Within DFT-PBEsol, GeO2 in Pnma is found to have a lowest q = 0 optical phonon frequency ν_opt (minus sign if imaginary) of 55.73 cm^-1. Al2Ba2O5 in No. 12 was studied in DFT-PBEsol, where its lowest q = 0 optical phonon frequency ν_opt (minus sign if imaginary) equals 72.41 cm^-1, its mean electronic dielectric constant ε∞ equals 3.875, its directionally averaged lattice thermal conductivity κL at room temperature equals 3.417 W/mK, its mean κ_lat of the monoisotopic crystal at room temperature equals 3.423 W/mK and its static refractive index n(0) averaged over directions equals 1.968. Within PET-OMAD-S (machine-learned potential), Li2MgSnTe4 in No. 82 (at a pressure of 2 GPa) is found to have a lowest q = 0 optical phonon frequency ν_opt (minus sign if imaginary) of 26.69 cm^-1. Within PET-OMat-S+D3(BJ) (machine-learned potential), GePbS6Se2Zr2 in No. 8 is found to have a lowest q = 0 optical phonon frequency ν_opt (minus sign if imaginary) of 31.37 cm^-1. MgNiP in I4/mmm was studied in PET-OMat-S (machine-learned potential), where its lowest q = 0 optical phonon frequency ν_opt (minus sign if imaginary) equals 150.0 cm^-1. Within MACE-MPA-0 (machine-learned potential), Ni2PbTi in No. 225 (constrained to the TiNi2Sn lattice) is found to have a lowest q = 0 optical phonon frequency ν_opt (minus sign if imaginary) of 116.9 cm^-1. BaSr3O4 in Cmmm was studied in DFT (r2SCAN), where its lowest q = 0 optical phonon frequency ν_opt (minus sign if imaginary) equals 83.63 cm^-1, its directionally averaged lattice thermal conductivity κL at room temperature equals 4.790 W/mK and its mean κ_lat of the monoisotopic crystal at room temperature equals 4.798 W/mK. RuNiGaSi in Pmmm was studied in hybrid DFT (HSE06), where its lowest q = 0 optical phonon frequency ν_opt (minus sign if imaginary) equals 114.3 cm^-1. Ba3GeN in No. 221 was studied in PET-OMAD-S (machine-learned potential), where its lowest q = 0 optical phonon frequency ν_opt (minus sign if imaginary) equals -109.1 cm^-1. AlBaSrZn in No. 160 was studied in PET-OMat-S (machine-learned potential), where its lowest q = 0 optical phonon frequency ν_opt (minus sign if imaginary) equals 49.67 cm^-1. AuGaY in No. 194 was studied in HSEsol, where its lowest q = 0 optical phonon frequency ν_opt (minus sign if imaginary) equals 36.39 cm^-1. Within DFT-PBEsol, Se3SnSr2 in No. 164 is found to have a lowest q = 0 optical phonon frequency ν_opt (minus sign if imaginary) of 49.66 cm^-1, a directionally averaged lattice thermal conductivity κL at room temperature of 2.042 W/mK, a κL (⊥ c, 300 K) of 2.020 W/mK, a lattice thermal conductivity parallel to c (300 K) of 2.086 W/mK and a mean κ_lat of the monoisotopic crystal at room temperature of 2.061 W/mK.